formula, system, functional, remark, result
"HBr adsorbed on hydroxylated monoclinic ZrO2(-111), with 2.3 terminal OH, 2.3 bridging OH and 2.3 H2O per nm²", "coverage 0.75 per nm², reacted: split into Br (on Zr) and H (on O), 1 Br-H bond opened", ωB97M-V//r2SCAN+rVV10, not checked against measurements; other products may be lower, reactive adsorption energy from the gas (negative if exothermic) -1.73 eV
hydroxylated (101) face of α-cristobalite SiO2 with 4.9 OH nm⁻² present as single silanols, "band of the O-H stretch of weakly hydrogen-bonded OH bonded to Si (3 modes per cell) at the reacting site before the step Mg-O-H* + HfCl4 → Mg-O-HfCl3* + HCl (earlier: MgCp2 binds at O-H and loses Cp as CpH, then H2O replaces the grafted group's Cp with OH, releasing CpH), cell area 1.6 nm²", PBEsol, "not checked against measurements; other bonds also changed, which the equation doesn't show; rough, from few k-points", "infrared intensity (per cell, summed over both in-plane directions) 1900 km/mol"
Sb cluster with 2 atoms on Co(0001), lowest-energy structure lying parallel to the surface, RPBE, -, shortest Sb-Sb distance within the cluster 3.15 Å; shortest distance to a surface Co atom 2.56 Å; net Bader charge on the cluster 0.15 e; net Hirshfeld spin moment on the cluster 0.2 μB; adhesion energy against the free cluster frozen in this shape (positive if bound) 5.13 eV
"indium zinc oxide (amorphous, 1 In per 2 Zn)", "O atom (neighbours Zn at 1.86 Å (which has 4 O), Zn at 1.98 Å (3 O), In at 2.07 Å (5 O); 2.67 Å from the defect) at interstitial H (charge -1; as H on metal; nearest metals Zn at 1.6 Å, In at 2.2 Å, Zn at 2.4 Å, Zn at 3.1 Å and In at 3.3 Å)", r²SCAN, "not checked against measurements; a learned potential made the glass; usually not the lowest form at this charge; without the cell's charged background, about 0.2 eV higher per unit of positive charge; with the core hole its sign may differ", initial-state O 1s binding-energy shift (relative to its element's mean in the defect-free film) -0.55 eV; initial-state O 1s binding-energy shift (relative to the same atom without the defect) -0.53 eV
amorphous In2O3 capped with amorphous HfO2, "O vacancy (charge +2; at the interface; nearest its centre are O at 1.9 Å, O at 2.0 Å and O at 2.3 Å) in a stack", PBEsol on HSE06 geometries, atoms' shifts narrowly missed their lab check; one small model of the interface; includes a wider rearrangement of the stack, "initial-state In 3d binding-energy shift caused by the defect (one atom 2.6 Å from the defect's centre) 0.41 eV; initial-state O 1s binding-energy shift caused by the defect (one atom 2.9 Å from the defect's centre) 0.23 eV; initial-state O 1s binding-energy shift caused by the defect (one atom 3.0 Å from the defect's centre) 0.30 eV; initial-state O 1s binding-energy shift caused by the defect (one atom 3.1 Å from the defect's centre) 0.56 eV; initial-state O 1s binding-energy shift caused by the defect (one atom 3.3 Å from the defect's centre, the 3rd highest in value of 3 sorts there) 0.20 eV; initial-state O 1s binding-energy shift caused by the defect (one atom 3.3 Å from the defect's centre, the 2nd highest in value of 3 sorts there) 0.28 eV"
reaction Ru(C6H6)(chd)* → Ru(chd)* + C6H6* on Ru(10-15) precovered with 11.8 H per nm², "1.69 nm² cell, chd: 1,3-cyclohexadiene", harmonic transition-state theory on RPBE//rev-vdW-DF2, "an adsorbate's ring lies on the surface, and has nearly left its metal; may be too fast, as any rise to the separated fragments isn't counted; the reactant is unbound in this method, so this means little", log10 of the forward rate constant in s⁻¹ (200 °C) 9.6; log10 of the forward rate constant in s⁻¹ (300 °C) 10.3; log10 of the forward rate constant in s⁻¹ (400 °C) 10.8
cubic diamond (carbon), "N–Mg complex (N_C–Mg_C), lowest-energy configuration for each charge state", HSE06, -, "lowest principal value of the elastic dipole (positive if it expands the crystal) (charge +1, Fermi level at the valence band top) 25.6 eV; middle principal value of the elastic dipole (positive if it expands the crystal) (charge +1, Fermi level at the valence band top) 25.6 eV; highest principal value of the elastic dipole (positive if it expands the crystal) (charge +1, Fermi level at the valence band top) 34.9 eV"
clean Al(111), "F atom (bonded to Al of the surface; one of 3 alike) of reacted SF6 (split into F3S (with no bond to the surface) and 3 × F (on Al)), surface coverage 0.91 nm⁻²", RPBE ΔSCF on r2SCAN+rVV10 geometries, not checked against measurements; other products may be lower, "core-level F 1s binding-energy shift (relative to F bonded to S in gaseous SF6, after adding the adsorbate-free surface's work function) -6.79 eV"